Compound & Symmetry & Method & Pd 4d PDOS per atom integrated over occupied states & Pd 4d-band center vs. E$_{F}$ (occupied states) [eV] & Sn 5s PDOS per atom integrated over occupied states & Sn 5s-band center vs. E$_{F}$ (occupied states) [eV] & Sn 5p PDOS per atom integrated over occupied states & Sn 5p-band center vs. E$_{F}$ (occupied states) [eV] \\
\hline
Sn$_{3}$Pd$_{2}$Ca & C2/m & r²SCAN & 9.4 & -3.48 & 1.5 & -7.51 & 2.8 & -3.30 \\